DFT results

pristine AlN(10$\bar{1}$0), Xe atom (bonded to Al of the surface) of reacted XeF2 (split into Xe (on Al) and 2 × F (on Al)), coverage 1.08 × 10¹⁴ cm⁻²
functional: HSE06 ΔSCF on r²SCAN+rVV10 geometries
remark: its lab check passed, but had no case like this; other products may be lower
core-level Xe 3d5/2 binding energy (from the vacuum level of the adsorbate-free surface, calibrated to one measured line): 675.59 eV